First-principles data

[r2SCAN meta-GGA] Na2Li4Cr2O7 [C2]: magnetic moment per atom = 0.3 Bohr magnetons per atom
[WC] Ba3Mn2O8 [R-3m, no. 166]: magnetic moment per atom = 0.3 Bohr magnetons per atom
[DFT-LDA] Mn2Sb2Te5 [P-3m1, no. 164], +1.5% uniaxial strain along [11-20]: magnetic moment per atom = 1.1 Bohr magnetons per atom
[SCAN] Fe4Co3Ni [P4/mmm, no. 123], +1.5% uniaxial strain along [110]: magnetic moment per atom = 2.3 Bohr magnetons per atom
[WC] FePdCo2 [I4/mmm, no. 139], +1.2% biaxial strain in the (001) plane: magnetic moment per atom = 1.6 Bohr magnetons per atom
[DFT-LDA] Re4Se5Te3 [P3m1]: magnetic moment per atom = 0.0 Bohr magnetons per atom
[r²SCAN+rVV10] CoNi2 [P-3m1, no. 164], +4.5% shear strain between [1-100] and [0001]: magnetic moment per atom = 1.1 Bohr magnetons per atom
[DFT (PBE)] LiAgV2O4 [P2/m]: magnetic moment per atom = 0.5 Bohr magnetons per atom